| Formula | Space group | Case | Theory | Remark | Result |
|---|---|---|---|---|---|
| HCl adsorbate on a fluorinated anatase TiO₂(101) slab with 5.2 nm⁻² terminal F and 5.2 nm⁻² bridging F | - | coverage 0.86 per nm², intact | ωB97M-V//r2SCAN+rVV10 | not checked against measurements | adsorption energy (negative if bound) -0.20 eV |
| monoclinic ZrO2 | P21/c | Hg on Zr's site, net spin 0 μB at charge 0 and 1 μB at charge -1, in a metastable form at charge -1 | hybrid DFT (HSE06) | one charge is never the lowest (negative U); such energies were too low in their lab check | E_abs for electron photoemission to the conduction band from q = -1 (vertical) 2.71 eV |
| the reaction NHCHCHN* → NCHCHN* + H* on Al/Ni-terminated NiAl(110) | - | - | rev-vdW-DF2 | - | d(N–H) at the transition state for the bond being cleaved 1.32 Å; magnitude of the imaginary frequency at the transition state in the rigid-slab approximation 1110 cm⁻¹; q_ads(TS), net Bader charge -2.28 e; ZPE correction to the forward barrier -0.20 eV |
| unmodified WO₃(001) in the monoclinic phase | - | ordered monolayer of the phosphonic acid C4H11O3P (R-PO(OH)2 → RPO3H* + H*, R = butyl, H* on a surface anion) | r2SCAN+rVV10 on rev-vdW-DF2 geometries | this kind of calculation missed its lab check; at one density or more, protons moved, so the layer isn't quite the equation's product | packing density with the lower energy per molecule (1.84 vs. 3.69) 1.84 molecules/nm² |
| gas-phase electron-impact dissociative ionization e + TaF₂Cl₃ → TaF₂Cl₂⁺ + Cl + 2e | - | - | PBE0-D3(BJ)//ωB97X-D3(BJ) | not checked against measurements | Eth (thermochemical, 0 K) 11.34 eV |
| diamond-cubic Ge | Fd-3m | Pd on Ge's site | hybrid DFT (HSE06) | an unsure finite-size correction; spin-orbit coupling matters here, and is left out; less sure for a partly filled d or f shell; a charge may not be stable; this method missed its lab check | E(-/2-) - E_VBM 0.74 eV; E_CBM - E(-/2-) 0.02 eV |
| nitrided SiO₂ on (001) silicon | - | mean line of the regular Si atoms inside the amorphous SiO2 in a stack | HSE06 ΔSCF | one small model of the interface; the frozen core made Si's shifts 12% too large in test molecules; includes this model's interface dipole | Si 2p binding energy shift relative to the average inside the Si layer 4.03 eV |
| Ca2MgPt2 | Immm | - | RPBE + Boltzmann transport | the same calculation in r2SCAN missed its lab check | electrical resistivity due to phonon scattering at 295 K, current along a 8.20 μΩ·cm; electron-phonon resistivity at 295 K along [010] 7.85 μΩ·cm; phonon-limited electrical resistivity along c at 295 K 12.1 μΩ·cm; ρph,avg at 295 K (average over directions) 9.03 μΩ·cm |
| IrSi(011) (Si termination, axes b < a < c) with a CH adlayer | - | 1.57 nm² cell | RPBE//rev-vdW-DF2 | not checked against measurements; the surface itself rearranges | average formation energy per adsorbate with respect to CH₄ and H₂ gases, 7.6 adsorbates/nm² 2.09 eV; average formation energy per adsorbate with respect to CH₄ and H₂ gases, 10.2 adsorbates/nm² 2.23 eV; average formation energy per adsorbate with respect to CH₄ and H₂ gases, 10.8 adsorbates/nm² 2.32 eV; average formation energy per adsorbate with respect to CH₄ and H₂ gases, 11.4 adsorbates/nm² 2.37 eV; average formation energy per adsorbate with respect to CH₄ and H₂ gases, 12.1 adsorbates/nm² 2.42 eV; average formation energy per adsorbate with respect to CH₄ and H₂ gases, 12.7 adsorbates/nm² 2.51 eV |
| Ru_6/TiC(100) (clean surface) | - | lowest form found, unreacted with the surface | DFT (PBEsol) | the same calculation in r2SCAN+rVV10 missed its lab check | average adatom–adatom binding energy per atom of the cluster, isolated-adatom reference (positive = attractive) 1.27 eV; ΔE for detaching one adatom to infinite separation on the surface 2.38 eV; energy per atom relative to the bulk metal 1.24 eV; mean adsorption energy per atom relative to free atoms (positive = exothermic) 6.53 eV; E_frag (4 + 2 atoms, fragments adsorbed) 2.16 eV |
| GeSi₃ | P4̄m2 | Co interstitial (Coᵢ), an ordered alloy | DFT (r2SCAN) | - | nearest-neighbour distance dNN of Co (neighbour: Si), charge +1 2.41 Å |
| clean molybdenum (110) surface | - | MoCl5 adsorbed on a full inhibitor layer of CF3COOH (bound by CF3COOH → C2OF3* + O* + ½ H2; 3.9 per nm²), 1.54 nm² cell, gas at 10 Pa | transition-state theory on r2SCAN+rVV10 | not checked against measurements; with estimated vibrations | log10 of the equilibrium fractional coverage by the intact molecule at 400 °C, ignoring reactions -8.5 |
| bixbyite In2O3 | Ia-3 | Mg on In's site next to a vacancy of O, charge +2, spin 1/2, on the In site with 6 O at a mean 2.19 Å, about C1 symmetry, nucleus: In with 5 O at 2.10 to 2.21 Å, 2.61 Å from the atom with the most spin | PBEsol on HSE06 geometries | - | ¹¹⁵In nuclear quadrupole coupling constant -127 MHz; atomic spin population (Voronoi partitioning) 0.000 electrons |
| antipolar orthorhombic (Pbca) Hf0.5Zr0.5O2 with Dy on 12.5% of the cation sites and compensating vacancies on 3.12% of the O sites | - | stress-free, one quasi-random Hf14Zr14Dy4O62 cell | DFT (LDA) | not checked against measurements | minimum pseudocubic lattice parameter 5.022 Å; length of the middle pseudocubic axis 5.078 Å; longest pseudocubic lattice parameter 5.204 Å |
| Si–Co pair (neutral atoms, isolated) | - | lowest electronic state found, head-on collision, by centre-of-mass energy | scalar-relativistic CCSD(T) | not checked against measurements | r_min(E = 1000 eV) 0.4537 Å; r_min(E = 3000 eV) 0.3005 Å |
| 3-atom Ta cluster on a free-standing MoS₂ monolayer with 1/16 of the top-layer S atoms removed | - | unreacted with the surface | r2SCAN+rVV10 | this method missed its lab check; rests on an intact structure that is metastable against reacting with the surface; the flat form isn't level | energy of the heaped or upright form less the flat-lying form 1.01 eV |
| clean TiN(100) | - | ordered monolayer of the thiol C6H6S (R-SH → RS* + ½ H2, R = phenyl) | optB88-vdW on rev-vdW-DF2 geometries | not checked against measurements; a small difference, which magnifies errors | reaction energy per additional molecule as coverage goes from 3.20 to 3.74 nm⁻² (negative if favourable) -1.3 eV; reaction energy per additional molecule as coverage goes from 3.74 to 4.48 nm⁻² (negative if favourable) -0.6 eV |
| amorphous In-Ga-Zn-O (In:Ga:Zn = 5:1:6) | - | O atom (bonded to 2 In and 2 Zn; 3.67 Å from the defect) at interstitial H (charge -1; as a hydroxyl; nearest metals Zn at 2.1 Å, In at 2.4 Å, Zn at 2.5 Å, Zn at 2.6 Å and Zn at 2.9 Å) | DFT (r2SCAN) | such values missed their lab check; a learned potential made the glass; the structure isn't a minimum in HSE06; it may ionize in a larger cell; metals trap two of the electrons, and in HSE06 such forms are almost never as stable as charge +1; includes a lasting rearrangement of the glass | ¹⁷O QCC (C_Q) 2.28 MHz; EFG tensor asymmetry 0.62 |
| dissociative electron ionisation of an isolated SbCl₂(SH) molecule giving neutral SbCl(SH), Cl⁺ and 2 outgoing electrons | - | - | r2SCAN-D4//ωB97X-D3(BJ) | not checked against measurements | Eth (thermochemical, 0 K) 16.38 eV |
| adsorbate-free Co(0001) | - | surface Co atom (bonded to 9 Co, and to C of the adsorbate; 0.1 Å above the adsorbate-free surface's top heavy atom; one of 2 alike) beside reacted RuCp2 (split into C10H9Ru (on Co) and H (on Co)), coverage 1.19 per nm² | r2SCAN ΔSCF on r2SCAN+rVV10 geometries | its lab check passed, but had no case like this; its calibration, in a metal, may not carry over; other products may be lower; about the mean of a spin-split line | binding energy Eb of the cobalt 2p3/2 level with respect to the Fermi energy after calibration to one experimental line 778.27 eV |
| gas-phase reaction GeH3(NEt2) → GeH3(NHEt) + C2H4 | - | - | transition-state theory on ωB97M-V//PBE0-D3(BJ) | not checked against measurements | log10(k∞/s⁻¹) at 200 °C -16.6; log10(k∞/s⁻¹) at 300 °C -11.3; log10(k∞/s⁻¹) at 400 °C -7.7 |
| β-Si3N4 | P63/m | B on Si's site next to C on Si's site, charge 0, C1 symmetry | HSE06 at r2SCAN's lattice | - | minimum C-N bond distance at the defect site 1.341 Å; ⟨d(B–N)⟩ over 3 N neighbors of the defect B 1.573 Å |
| gas-phase dissociative electron attachment e⁻ + ZnMe(NHtBu) → Zn(NHtBu) + CH3⁻ | - | - | B2GP-PLYP-D3(BJ)//ωB97X-D3(BJ) | not checked against measurements | Eth (thermochemical, 0 K) 3.22 eV |
| restructured a-HfO₂ with F after substituting 2 F for each of 5.0 O atoms per nm² | - | 1.20 nm² cell | r2SCAN+rVV10 | a rebuilt layer, which a real surface needn't reach; one patch of a glass that a learned potential made | valence band edge of the top half of the slab, referenced to the vacuum level -8.40 eV; vacuum-referenced CBM projected on the upper half of the slab -4.21 eV |